Simulation summary

V_O in a-In-Ga-Zn-O (In:Ga:Zn = 2:1:3) (mean over sites, Fermi level at the conduction band minimum, against ½O2) was studied in DD-PBE0 (remark: a learned potential made the glass; not checked against measurements; some of its traps are shallow in r2SCAN, and may ionise in a larger cell), where its energy required to form the defect in charge state 0 equals 3.45 eV.
the reaction SOF₂(g) + e⁻ → SF₂(g) + O⁻(g) was studied in PBE0-D3(BJ)//ωB97X-D3(BJ) (remark: not checked against measurements), where its reaction threshold energy from thermochemistry at 0 K equals 4.16 eV.
Ga-site Tl at the (111) ESF in GaAs (gallium arsenide) (F-43m) (charge 0, relative to its site in the bulk) was studied in r2SCAN (VASP) (remark: not checked against measurements), where its site energy at 1.2 Å from the fault center toward the anion face (cubic stacking) equals 0.000 eV, its site energy ΔE in a hexagonal (h) stacking environment, 2.0 Å from the centre of the planar defect towards the cation-terminated face equals -0.033 eV, its relative energy of the site in a hexagonally stacked layer 4.5 Å from the fault centre towards the anion-terminated face equals -0.033 eV, its segregation energy in a cubic-stacked layer 5.3 Å from the fault centre towards the cation face equals -0.006 eV and its segregation energy in a cubic-stacked layer 8.6 Å from the fault centre towards the cation face equals 0.002 eV.
the reaction Sc(acac)* → Sc* + acac* on Al/Sc-terminated Al3Sc(111) (acac: acetylacetonate) was studied in r2SCAN+rVV10//rev-vdW-DF2 (remark: the same calculation in rev-vdW-DF2 missed its lab check; an earlier saddle may be higher), where its transition-state energy relative to the adsorbed reactant equals 2.01 eV.
Within r2SCAN, a near-interface N dangling bond with three Ga back bonds for Si₃N₄ on polar-oriented GaN (0.9 Å into the GaN from interface 2, the N face, (000-1), of GaN against Si3N4, total charge 0, reaction: N• + H2 → N-H + H) (remark: one path at one site in one model; the released atom ends up bonded, not free; the start is hardly a minimum; not checked against measurements) is found to have a forward reaction barrier of 0.01 eV and an energy of reaction (final minus initial state) of -1.07 eV.
Within optB88-vdW//rev-vdW-DF2, HCHO(ads) → CH₂(ads) + O(ads) on CoSi₂(111) (Si termination, Si precoverage 16.1 nm⁻²) (1.12 nm² cell) (remark: the same calculation in rev-vdW-DF2 missed its lab check on clean surfaces' barriers) is found to have a transition-state energy relative to the adsorbed reactant of 1.16 eV, an ETS − E(separately adsorbed products) of 0.92 eV, a transition-state energy referenced to the vapour-phase reactant of -0.35 eV and a transition-state destabilization relative to the clean surface, both energies referenced to the gas (positive = less stable) of 0.34 eV.
Within transition-state theory on rev-vdW-DF2 with r2SCAN+rVV10's prefactor, an isolated W adatom on the bare ZrN(100) surface (remark: the same calculation in r2SCAN+rVV10 missed its lab check on barriers; the program warned about an electronic state) is found to have a single-path hopping rate in the most favorable direction at 25 °C of 3.1e-15 s⁻¹, a single-path hopping rate in the most favorable direction at 100 °C of 8e-10 s⁻¹, a single-path hopping rate in the most favorable direction at 250 °C of 0.0012 s⁻¹ and a single-path hopping rate in the most favorable direction at 400 °C of 3.0 s⁻¹.
AlMe2(OiPr) adsorbed on α-quartz SiO2(0001) with 9.7 geminal silanols per nm² (coverage 0.70 per nm², intact) was studied in r2SCAN+rVV10, where its shortest bond length between an Al atom of the adsorbate and an O atom of the surface equals 1.95 angstrom, its shortest hydrogen bond donated by surface O-H groups, H···O distance equals 1.45 angstrom, its maximum adsorption-induced Al–O bond length change equals 0.079 angstrom, its maximum adsorption-induced C–O bond length change equals 0.015 angstrom and its maximum adsorption-induced Al–C bond length change equals 0.014 angstrom.
Within LDA on r2SCAN geometries, 1/3[-12-10](10-10) slip in AlN (aluminum nitride) (P6₃mc) (between atomic planes 1.79 Å apart, with 2×10²⁰ free holes per cm³) (remark: not checked against measurements) is found to have a γus (normal relaxation only) of 2559 mJ/m².
Within CCSD(T)//ωB97X-D3(BJ), the gas-phase dissociative electron attachment e⁻ + GeCl(OEt) → GeCl + OEt⁻ (remark: not checked against measurements) is found to have a reaction threshold energy from thermochemistry at 0 K of 2.36 eV.
Within HSE06, Ni_{Hf} in baddeleyite-type hafnium oxide (net spin 2 μB at charge -2 and 1 μB at charge -3) is found to have a (3-/2-) defect level above the top of the valence band of 5.38 eV and a (3-/2-) defect level below the bottom of the conduction band of 0.34 eV.
Pt/Pt(111), single adatom at a B-type step was studied in transition-state theory on RPBE with PBEsol's prefactor (remark: the same calculation in r2SCAN+rVV10 missed its lab check on barriers; the program warned about an electronic state), where its hopping rate per path along the step edge, at its foot, at 25 °C equals 77 s⁻¹, its hopping rate per path along the step edge, at its foot, at 100 °C equals 9300 s⁻¹, its hopping rate per path along the step edge, at its foot, at 250 °C equals 2.2e+06 s⁻¹ and its hopping rate per path along the step edge, at its foot, at 400 °C equals 4.5e+07 s⁻¹.
a free-standing (011) film of 8 cation layers cut from polar orthorhombic (Pca21) Hf0.5Zr0.5O2 (polar axis c, Hf and Zr in alternate planes, bare, faces named by its polarization as cut) was studied in r2SCAN+rVV10 (remark: not checked against measurements; the film left that phase as it relaxed, and what it became depends on the search), where its surface excess stress per side of the slab, parallel to the 5.25 Å cell axis (negative if compressive) equals -4.46 N/m, its excess stress per surface transverse to the 5.25 Å cell edge (positive values tensile) equals 9.63 N/m and its absolute excess shear stress per surface along the 5.25 Å lattice vector equals 0.17 N/m.
Within LDA, HfO₂:Mg (Pca2₁, 3.12% cation-site substitution, 1.56% of O sites vacant for charge balance) (clamped to the polar phase's (001) plane at -2% biaxial strain, in its own lowest orientation, one quasi-random Hf31MgO63 cell) (remark: not checked against measurements) is found to have a shortest cell edge in the pseudocubic setting of 4.876 angstrom, an intermediate-length cell edge in the pseudocubic setting of 5.070 angstrom and a longest cell edge in the pseudocubic setting of 5.196 angstrom.
the gas-phase reaction Hf(CH3)2Cp2 + SiH(OSiH3)3 → Hf(Si(OSiH3)3)(CH3)Cp2 + CH4 (second reactant: a molecular model of a hydride; surface modeled: silica) was studied in transition-state theory with Eckart tunneling on ωB97M-V//ωB97X-D3(BJ) (remark: not checked against measurements), where its log10 per-collision reaction probability (HPL, 100 °C) equals -24.0, its log10 per-collision reaction probability (HPL, 200 °C) equals -20.6, its log10 per-collision reaction probability (HPL, 300 °C) equals -18.4 and its log10 per-collision reaction probability (HPL, 400 °C) equals -16.8.
Within r2SCAN, an In atom (bonded to 4 O; 2.86 Å from the defect) at an O vacancy holding one H (charge -1; as H on metal; the missing O was bonded to 1 In, 1 Ga and 1 Zn; nearest metals Zn at 1.8 Å, In at 1.8 Å, In at 2.8 Å, In at 2.9 Å and Ga at 3.1 Å) in a-In–Ga–Zn–O with cation ratio In:Ga:Zn = 4:2:3 (remark: such values missed their lab check, which had only other elements; a learned potential made the glass; metals trap two of the electrons, and in HSE06 such forms are almost never as stable as charge +1) is found to have a ¹¹⁵In C_Q of 304 MHz and an electric field gradient asymmetry parameter of 0.87.